First-principles data

We ran LAK on KAuGa2Te4 (I-4, no. 82) (remark: doubtful: it includes the strain energy of another functional's geometry) and found that its E_mix (ref. AuGaTe2 and KGaTe2, both I-42d) is 99.89 meV atom⁻¹.